Calculated properties

Q: What does r²SCAN give for a Ta-for-Ti substitution (TaTi) in titanium monosilicide (Pnma, #62) (remark: not checked against measurements)?
A: The dissolution energy of Ta with elemental bulk Ta and Ti as reference states is 0.49 eV.

Task: estimate the r²SCAN result for vacancy-mediated Ge diffusion in rhenium (P63/mmc, #194) (replacing rhenium, with a rhenium-site vacancy as its partner) (remark: this method missed its lab check on differences between solutes).
Answer: activation energy of diffusion with equilibrium vacancies 4.63 eV and extrinsic diffusion activation energy (fixed vacancy concentration) 1.38 eV

Task: estimate the PBE0-D3(BJ)/SMD//B3LYP-D4 result for the aqueous Ge(OH)3-OGe(OH)3 + HF reaction (Ge–O cleavage, GeO2 cluster model) (with 6 extra explicit water molecules and 1 M etchant, via an associative route) (remark: this method missed its lab check).
Answer: ΔG(separated reactants → product complex) at 25 °C 6.5 kJ mol⁻¹

Task: estimate the HSE result for an N atom (bonded to 2 Si at 1.72 Å and 1 Ga at 1.90 Å; 2.8 Å from the defect's centre; 1.2 Å into the amorphous Si3N4 from the interface at the metal face (0001) of Al0.25Ga0.75N) at an N dangling bond (backed by two Si and one Ga) (charge 0; spin moment 1 μB; 1.3 Å into the amorphous Si3N4 from the interface at the metal face (0001) of Al0.25Ga0.75N) in a stack of Si3N4 on polar Al0.25Ga0.75N surfaces (remark: one small model of the interface; the carrier is trapped on other atoms nearby).
Answer: ground-state intrinsic atomic orbital (IAO) charge on the nitrogen atom -1.05 e

Q: What does r²SCAN give for an O atom (bonded to 2 In and 1 Ga; 2.94 Å from the defect) at an O vacancy holding one H (charge +1; as H on metal; the missing O was bonded to 3 In and 1 Zn; nearest metals In at 2.1 Å, In at 2.2 Å, Zn at 2.6 Å, In at 2.7 Å and Zn at 2.9 Å) in amorphous oxide with a metal composition of In:Ga:Zn = 3:1:1 (remark: not checked against measurements; a learned potential made the glass; without the cell's charged background, about 0.2 eV higher per unit of positive charge; with the core hole its sign may differ)?
A: The initial-state O 1s core-level binding energy shift relative to the O average in the defect-free film is -0.30 eV and the initial-state O 1s core-level binding energy shift relative to the same atom in the defect-free structure is 0.05 eV.

Q: What does HSE06 ΔSCF on r²SCAN+rVV10 geometries give for a W atom (bonded to 6 F, and to O of the surface) of intact adsorbed WF6 on hydroxylated MgO(111), with 13.1 bridging OH per nm² (coverage 1.09 per nm²) (remark: its lab check passed, but had no case like this; its calibration, in a metal, may not carry over; at best metastable, as a reacted form is lower; a bond of the surface opens; less sure, as electrons probably drifted into a level that the hole pulls down; functionals disagree widely; less sure for a transition metal in a compound)?
A: The W 4f7/2 binding energy (referenced to the vacuum level of the adsorbate-free surface, calibrated to one measured line) is 39.99 eV.

Q: What does PBEsol on HSE06 geometries give for Hf on Ge's site next to a vacancy of Ge in alpha-quartz GeO2 (P3121) (charge -1, spin 1/2, about C1 symmetry, nucleus: O with 1 O at 1.31 Å and 1 Hf at 2.57 Å, part of the defect and with the most spin)?
A: The a_iso(¹⁷O) is -23.0 MHz, the ¹⁷O anisotropic HFCC A_aniso (A∥ = A_iso + 2A_aniso) is -101 MHz, the quadrupolar coupling constant χ of oxygen-17 is 16.1 MHz and the net spin within the atom's Voronoi cell is 0.595 electrons.

Task: estimate the ωB97X-D3(BJ) result for the transition structure for formation of RuH(O)F3 and Al(CH3)2F via gas-phase ligand exchange of RuOF4 with AlH(CH3)2 (singlet pathway).
Answer: absolute value of the imaginary frequency 38 cm-1 and net Hirshfeld charge on the first reactant moiety 0.24 e

Task: estimate the r²SCAN result for a-In-Si-Zn-O (In:Si:Zn = 3:1:2) containing an H_i defect (+1 charge state, OH with O bonded to Zn (1.98 Å) and In×2 (2.18/2.18 Å), d(H···O) = 1.78 Å to the next O) (remark: a learned potential made the glass; this method's wavenumbers just missed their lab check).
Answer: harmonic O-H stretching frequency 3288 cm-1, O–H bond length 0.986 Å and Bader atomic charge of H 0.60 e

Q: What does rev-vdW-DF2 give for the reaction Cu(acac)2* → Cu(CH3C(O)CHC(CH2)O)(acac)* + H* on Al-terminated θ-CuAl2(001) precovered with 16.4 H per nm² (1.83 nm² cell, acac: acetylacetonate) (remark: this method missed its lab check on clean surfaces' barriers; the barrier may be too high, as the path starts above the reactants' lowest state; the surface itself rearranges; the layer rearranges into a higher form than its reference, and a lower one may exist; may include a further rebuilding of the surface; the clean surface was searched harder than the layer; it binds differently on the clean surface)?
A: The ΔE_TS relative to the clean surface (gas-phase reference for both) is 1.14 eV.

Task: estimate the r²SCAN-D4//ωB97X-D3(BJ) result for the gas-phase ion-pair formation e⁻ + PtCl2(PMe3) → PtCl2⁻ + PMe3⁺ + e⁻ (remark: not checked against measurements).
Answer: thermodynamic threshold energy at 0 K 7.23 eV

Q: What does r²SCAN+rVV10 give for La/V co-substituted Pca2₁ HfO2 (La on 3.12% of cation sites, V on 3.12% of cation sites) (stress-free, one Hf30LaVO64 SQS, monodomain, 1 = long axis, 3 = polarization direction with fluorite as the nonpolar reference) (remark: not checked against measurements)?
A: The piezoelectric tensor component d33 is -2.5 pm/V, the piezoelectric tensor component d31 is -7.0 pm/V, the piezoelectric tensor component d32 is -1.8 pm/V, the piezoelectric tensor component d15 is -5.2 pm/V, the piezoelectric tensor component d24 is 7.3 pm/V and the d33,f (clamped film, along c) is -4.71 pm/V.

Task: estimate the HSE06-D3//r²SCAN+rVV10 result for iPrOH adsorbed on bare hexagonal La2O3(0001) (molecular adsorbate, areal density 0.83 nm⁻²).
Answer: adsorption energy (negative if bound) -0.99 eV

Task: estimate the transition-state theory on RPBE with r²SCAN+rVV10's prefactor result for one adsorbed iridium atom at a step with a triangular microfacet (B type) on the (111) surface of silver (remark: the same calculation in r2SCAN+rVV10 missed its lab check on barriers; the adatom is metastable, as it's lower once it enters or rearranges the surface; functionals disagree on its spin).
Answer: hop frequency per pathway along the bottom of the step at 25 °C 19000 s⁻¹, hop frequency per pathway along the bottom of the step at 100 °C 780000 s⁻¹, hop frequency per pathway along the bottom of the step at 250 °C 5.3e+07 s⁻¹ and hop frequency per pathway along the bottom of the step at 400 °C 5.4e+08 s⁻¹

Q: What does r²SCAN with HSE06 band edges give for a vanadium-for-Zn substitution in ordered ZnSe0.25S0.75 (P-43m, #215) (ordered alloy) (remark: this method missed its lab check on levels)?
A: The zero-phonon line (ZPL) for hole capture at q = 0 is 1.77 eV, the Franck–Condon shift for hole capture at charge 0 is 0.47 eV, the ⟨ħω⟩ (h⁺ capture, initial q = 0) is 31 meV, the lower-bound estimate of the Huang–Rhys parameter S for hole trapping in charge state 0 is 14.9, the classical barrier ΔE_b for non-radiative hole capture in the 0 charge state is 0.89 eV and the spectral width of the emission at room temperature (h⁺ capture, initial q = 0) is 0.39 eV.

Task: estimate the LAK on r²SCAN geometries result for a Ga atom (neighbours O at 1.83, 1.83, 1.84 and 1.85 Å; nearest metal Ga at 2.79 Å; 3.03 Å from the defect) at interstitial H (charge +1; as a hydroxyl; nearest metals Ga at 2.4 Å, Ga at 2.5 Å, Ga at 2.9 Å, Ga at 3.0 Å and Ga at 3.0 Å) in amorphous Ga-Zn oxide (Ga:Zn = 5:1) (remark: such values missed their lab check; a learned potential made the glass).
Answer: ⁷¹Ga quadrupole coupling C_Q (eQV_zz/h) -15.1 MHz and quadrupole asymmetry parameter η 0.83

Task: estimate the r²SCAN+rVV10//rev-vdW-DF2 result for the reaction SiBr2I* → SiBr2* + I* on Sc/Si-terminated ScSi(010) (axes c < a < b) (remark: the same calculation in rev-vdW-DF2 missed its lab check; the saddle is mainly another motion than the bond's breaking; further bonds break past the saddle).
Answer: activation energy from the adsorbed reactant 0.14 eV

Q: What does harmonic transition-state theory on rev-vdW-DF2 give for TaCl* → Ta* + Cl* on Al-terminated Al3Ta(110) with 17.2 Al/nm² preadsorbed (simulation cell of 1.4 nm² in the surface plane) (remark: this method missed its lab check on clean surfaces' barriers; the surface itself rearranges; a lower path, on which other bonds change too, may exist)?
A: The log10 k_f(200 °C) in s⁻¹ is -2.2, the log10 k_f(300 °C) in s⁻¹ is 0.3 and the log10 k_f(400 °C) in s⁻¹ is 2.1.

Q: What does harmonic transition-state theory on optB88-vdW//rev-vdW-DF2 give for the reaction Sc(Me-amd)3* → Sc(CH3NC(CH3)NCH2)(Me-amd)2* + H* on Al/Sc-terminated Al3Sc(111) precovered with 2.0 Me-amd per nm² (2.03 nm² cell, Me-amd: N,N'-dimethylacetamidinate) (remark: the same calculation in rev-vdW-DF2 missed its lab check on clean surfaces' barriers; the layer rearranges into a higher form than its reference, and a lower one may exist; may be too fast, as any rise to the separated fragments isn't counted)?
A: The log10 k_f(200 °C) in s⁻¹ is 0.5, the log10 k_f(300 °C) in s⁻¹ is 1.9 and the log10 k_f(400 °C) in s⁻¹ is 2.9.

Q: What does r²SCAN+rVV10 give for a free-standing (010) slab of polar orthorhombic (Pca21) ZrO2 with 6 cation layers (polar axis along c, 2×1 cell, no passivation, 2 Zr replaced by La with 1 vacant O site(s) per 54 Å² cell, dopants in the middle layers) (remark: not checked against measurements; the doped film is only metastable)?
A: The mean effective coordination number (ECoN) of La is 7.55, the mean La bond distance is 2.428 Å, the average Bader effective charge of La is 2.15 e, the nearest-neighbor La–La distance is 4.84 Å, the shortest La–V_O distance is 2.13 Å and the change in bond vectors far from the dopant atoms (mean) is 0.07 Å.

Q: What does binary-encounter-Bethe (BEB) theory on G0W0 levels//ωB97X-D3(BJ) give for gaseous SiCl3(NHMe) (name: trichloro(methylamino)silane) (remark: this method missed its lab check)?
A: The maximum total EI cross section is 18.1 Å².

Q: What does RPBE give for diffusion of the pair of substitutional Mg and a vacancy on Si sites along the (211) twin boundary in C11b WSi2 (remark: not checked against measurements)?
A: The E_m along [1-20] is 1.92 eV, the E_m along [21-5] is 1.92 eV and the lowest activation energy for migration along the boundary minus that in the bulk is 1.15 eV.

Q: What does r²SCAN give for a Ga atom (bonded to 5 O; 3.62 Å from the defect) at an O vacancy (charge +2; the missing O was bonded to 3 Ga; nearest metals Ga at 2.4 Å, Ga at 2.8 Å, Ga at 2.9 Å, Ga at 3.2 Å and Ga at 3.3 Å) in amorphous oxide with a metal composition of In:Ga:Zn = 1:4:1 (remark: not checked against measurements; a learned potential made the glass; includes a lasting rearrangement of the glass; without the cell's charged background, about 0.2 eV higher per unit of positive charge; with the core hole its sign may differ)?
A: The initial-state Ga 1s core-level binding energy shift relative to the Ga average in the defect-free film is -0.32 eV and the initial-state Ga 1s core-level binding energy shift relative to the same atom in the defect-free structure is 0.13 eV.

Q: What does transition-state theory on ωB97M-V//PBE0-D3(BJ) give for the gas-phase reaction Sc(OtBu)3 + NH3 → Sc(NH2)(OtBu)2 + tBuOH (remark: not checked against measurements; the saddle lies below the separated products; the reactants first form a complex; the barrier from the reactants' complex may be much higher)?
A: The log10(k′/s⁻¹), with k′ the pseudo-first-order rate constant at 100 Pa co-reactant and 200 °C is -0.5, the log10(k′/s⁻¹), with k′ the pseudo-first-order rate constant at 100 Pa co-reactant and 300 °C is 1.0 and the log10(k′/s⁻¹), with k′ the pseudo-first-order rate constant at 100 Pa co-reactant and 400 °C is 2.0.

Task: estimate the r²SCAN+rVV10 + harmonic transition-state theory on rescaled r²SCAN geometries and vibrations result for interstitial Cl diffusion in hafnium carbide (Fm-3m, #225) (ground state Cl on a C site with the C atom pushed out, 1 bar each of HCl and H2, dilute limit, no compound formation) (remark: not checked against measurements; a lower path may have been missed).
Answer: log₁₀ of the permeability Φ (atoms m⁻¹ s⁻¹) at 100 °C -124.2, log₁₀ of the permeability Φ (atoms m⁻¹ s⁻¹) at 400 °C -61.4 and log₁₀ of the permeability Φ (atoms m⁻¹ s⁻¹) at 800 °C -32.1

Q: What does r²SCAN+rVV10 give for the reaction Si-O + HCl → Si-Cl + H-O of one molecule with one Si-O bond in Si4O5N2 in the amorphous state (product of the attack on Si with 3 O and 1 N neighbours, at one 1.63 Å bond chosen for a low-lying transition state, the departing O joined to 2 Si at 131° to the bond) (remark: a learned potential made the glass; the attacked bond doesn't fully break)?
A: The attacked-Si Bader charge is 3.17 e, the Bader effective charge of the departing O atom is -1.53 e, the q_Bader(Cl of the molecule) is -0.76 e and the net Bader charge on the transferring H is 0.68 e.

Q: What does PBEsol on HSE06 geometries give for a pair made of a Nb-for-Zr substitution and a Sr-for-Zr substitution (NbZr–SrZr) in monoclinic zirconia (P21/c, #14) (charge 0, spin 1/2, about C1 symmetry, nucleus: Zr with 7 O at 2.03 to 2.48 Å, 2.04 Å from the atom with the most spin) (remark: this charge is never the stable one; the isotropic part lacks core polarization)?
A: The axial hyperfine parameter b of ⁹¹Zr (defined by A∥ = a + 2b) is 0.58 MHz.

Q: What does PBE0-D3(BJ)//ωB97X-D3(BJ) give for the gas-phase dissociation BMe3(NHMe2) → BMe3 + HNMe2 (remark: not checked against measurements)?
A: The ΔE_diss(0 K) is 0.74 eV.

Q: What does RPBE on rescaled r²SCAN geometries give for a freestanding 2.31-nm-thick (111)-oriented thin film of titanium aluminide (P4/mmm, #123) (10 atomic layers thick, transport along [1-10] at 300 K, indices refer to the four-atom unit cell) (remark: not checked against measurements; a lower magnetic state may have been missed; functionals differ widely on its moments)?
A: The ballistic-limit G/W (chemical potential shift Δμ = -0.2 eV) is 17.6 G₀/nm, the ballistic-limit G/W (chemical potential shift Δμ = -0.1 eV) is 17.1 G₀/nm, the ballistic-limit G/W (chemical potential shift Δμ = +0.1 eV) is 15.6 G₀/nm and the ballistic-limit G/W (chemical potential shift Δμ = +0.2 eV) is 15.3 G₀/nm.

Task: estimate the r²SCAN result for an O atom (bonded to 2 In and 2 Zn; 2.41 Å from the defect) at an O vacancy (charge +2; the missing O was bonded to 2 In and 2 Zn; nearest metals Zn at 2.4 Å, In at 2.5 Å, Zn at 2.7 Å, In at 2.8 Å and Zn at 2.9 Å) in non-crystalline In-Zn oxide of metal composition In:Zn = 1:1 (remark: such values missed their lab check; a learned potential made the glass).
Answer: ¹⁷O C_Q 2.94 MHz and quadrupole asymmetry parameter η 0.65

Task: estimate the TASK on r²SCAN geometries result for InAlP2 (space group P-4m2) in which Zn replaces 3.12% of the In atoms (3.4×10²⁰ cm⁻³) (chemically ordered alloy, periodic neutral impurities, r2SCAN lattice of the undoped host, spin-orbit coupling neglected) (remark: not checked against measurements).
Answer: ΔE_V on doping (host-core aligned) 0.053 eV, retained spectral weight at the valence band maximum (VBM) 95 %, Zn share of the VB edge 1.9 %, CBM shift upon doping, with host-core alignment 0.035 eV, Bloch spectral weight of the CB edge 100 % and projection of the CBM state onto Zn 0.5 %

Q: What does PBEsol on r²SCAN geometries give for vacancy-mediated Be diffusion in Al3Ni2 (P-3m1, #164) (replacing aluminum, with an aluminum-site vacancy as its partner) (remark: the same calculation in r2SCAN missed its lab check; an upper bound)?
A: The extrinsic diffusion activation energy (fixed vacancy concentration) is 0.94 eV.